Simulation summary

* fluorinated wurtzite ZnO(10-10), with 11.9 F per nm², ligand transfer F* + SiI(CH3)3 → I* + SiF(CH3)3, which hands I to a top Zn atom (originally bonded to 4 F and 1 O), 1.34 nm² cell: r2SCAN+rVV10 (remark: this method missed its lab check on barriers; a higher saddle may lie on the way; a more strongly bound state lies off this path; the surface is metastable, as it has a lower form) overall barrier (largest rise from any state to a later one, desorption included) 0.58 eV
* α-cristobalite SiO$_{2}$(101) with a surface chlorine density of 4.9 nm⁻², etch step (*O)3SiCl + HCl(g) + H2O(g) → (*O)2SiCl2 + *OH + H2O(g) (HCl breaking the Si-O back bond, with H2O as the proton's relay), lateral cell size: 1.63 nm²: HSE06-D3(BJ)//r2SCAN+rVV10 with a CCSD(T) cluster correction (remark: r2SCAN+rVV10 missed its lab check on barriers; a better way to the gas may need less) overall barrier (largest rise from any state to a later one, desorption included) 1.94 eV
* P migration toward the Si/Ti-terminated (0001) face of Ti$_{5}$Si$_{3}$ from just beneath it, 2.1 P atoms/nm², from the lowest-energy site at a depth of 2.15–4.3 Å to the lowest-energy site within 2.15 Å below the surface: r2SCAN+rVV10 on rescaled rev-vdW-DF2 geometries (remark: not checked against measurements; the slab may have a lower magnetic state) overall barrier (without zero-point energy) 3.62 eV
* clean TiN(100) surface, etch step *Ti + *NH2 + HBr(g) → *Ti-Br + NH3(g) (HBr turning NH2 into NH3; once the site has reacted with 2 HBr), in-plane supercell area: 1.16 nm2: r2SCAN+rVV10 (remark: not checked against measurements; a barrierless path may exist; a higher saddle may lie on the way) overall barrier (largest rise from any state to a later one, desorption included) 1.07 eV
* ($\bar{1}$11) face of β-ZrF$_{4}$, ligand transfer F* + HCOOH → HCOO* + HF, which hands HCOO to a top Zr atom (originally bonded to 6 F), in-plane supercell area: 1.80 nm2: rev-vdW-DF2//r2SCAN+rVV10 (remark: r2SCAN+rVV10 missed its lab check on barriers; the barrier may be largely the molecule's release from another site; the product has a lower form; the saddle may be that of another motion) overall barrier (largest rise from any state to a later one, desorption included) 1.64 eV
* hydroxylated α-Al$_{2}$O$_{3}$ substrate, (0001) face, bridging OH site density 15.3 nm⁻², reaction O-H* + Ta(NtBu)(NEt2)3 → O-Ta(NtBu)(NEt2)2* + HNEt2 (first ligand exchange), 1.37 nm² simulation cell: HSE06-D3(BJ)//r2SCAN+rVV10 (remark: r2SCAN+rVV10 missed its lab check on barriers; includes a rearrangement after desorption) overall barrier (largest rise from any state to a later one, desorption included) 1.08 eV
* fluorinated m-HfO$_{2}$($\bar{1}$11) with 18.3 F/nm², ligand transfer F* + SiHCl(CH3)2 → H* + SiFCl(CH3)2, which hands H to a top Hf atom (originally bonded to 5 F and 3 O), in-plane supercell area: 1.31 nm2: ωB97M-V//r2SCAN+rVV10 (remark: r2SCAN+rVV10 missed its lab check on barriers; the product has a lower form; the starting site has a lower form; the surface is metastable, as it has a lower form) overall barrier (largest rise from any state to a later one, desorption included) 1.38 eV
* LaF$_{3}$(0001) surface, ligand transfer F* + SiFCl3 → Cl* + SiF2Cl2, which hands Cl to a top La atom (originally bonded to 9 F), in-plane supercell area: 1.33 nm2: RPBE//r2SCAN+rVV10 (remark: r2SCAN+rVV10 missed its lab check on barriers; a lower path may exist; a more strongly bound state lies off this path; other bonds change too) overall barrier (largest rise from any state to a later one, desorption included) 0.73 eV
* migration of atomic oxygen out toward the stepped (211) face of rhodium, 7 O adatoms per cell (9.9 nm⁻²), the most weakly bound one resurfacing from its preferred site at most 2.15 Å deep to its preferred surface site while the rest remain adsorbed: BEEF-vdW on rescaled rev-vdW-DF2 geometries (remark: not checked against measurements; metastable, as a structure with another adatom moved lies lower; the saddle leads to a state with another adatom moved) overall barrier (without zero-point energy) 0.01 eV
* β-Si$_{3}$N$_{4}$(0001) (NH$_{2}$: 6.0/nm², NH: 6.0/nm²), reaction Si-N-H* + Ti(NMe2)4 → Si-N-Ti(NMe2)3* + HNMe2 (next cycle's ligand exchange; following N-H* + SiCl4 → N-SiCl3* + HCl and then N-SiCl3* + NH3 → N-SiCl2(NH2)* + HCl and then N-SiCl2(NH2)* + NH3 → N-SiCl(NH2)2* + HCl and then N-SiCl(NH2)2* + NH3 → N-Si(NH2)3* + HCl; the grafted Si is bonded to one NH of the surface), computational cell spanning 1.50 nm^2: HSE06-D3(BJ)//r2SCAN+rVV10 (remark: r2SCAN+rVV10 missed its lab check on barriers; includes a rearrangement after desorption) overall barrier (largest rise from any state to a later one, desorption included) 0.72 eV
* NiCl2(10-14), ligand transfer Cl* + Ga(CH3)3 → CH3* + GaCl(CH3)2, which hands CH3 to a top Ni atom (originally bonded to 5 Cl), 1.44 nm² cell: rev-vdW-DF2//r2SCAN+rVV10 (remark: r2SCAN+rVV10 missed its lab check on barriers; a higher saddle may lie on the way; a lower path may exist; its electronic state is in doubt; the product has a lower form; the saddle may be that of another motion) overall barrier (largest rise from any state to a later one, desorption included) 1.01 eV
* fluorinated β-Ga2O3(010), with 11.6 F per nm², ligand transfer F* + SiCl(CH3)3 → Cl* + SiF(CH3)3, which hands Cl to a top Ga atom (originally bonded to 3 F and 2 O), 1.37 nm² cell: rev-vdW-DF2//r2SCAN+rVV10 (remark: r2SCAN+rVV10 missed its lab check on barriers; a more strongly bound state lies off this path; the surface is metastable, as it has a lower form) overall barrier (largest rise from any state to a later one, desorption included) 0.68 eV